Calculated properties

## Be4CsSb3 (P4/mmm), in the unit cell of CsBe4As3
LDA results
calculated band gap: 0.0 eV